| compound | space group | system | functional | result |
|---|---|---|---|---|
| Cu$_{5}$Si$_{2}$S$_{7}$ | P1 | Zn substitutional on Si (ZnSi), 1 in 4 | DFT (r2SCAN) | DOS within ~0.4 eV of E$_{F}$ 0.498 states/eV per atom |
| PtPd$_{3}$Nb$_{6}$Ta$_{6}$ | R3 | - | DFT (r2SCAN) | DOS within ~0.4 eV of E$_{F}$ 0.993 states/eV per atom; ΔH$_{mix}$ relative to Ta$_{3}$Nb$_{3}$Pt$_{2}$ (R32) and Ta$_{3}$Nb$_{3}$Pd$_{2}$ (R32) -0.126 meV atom⁻¹ |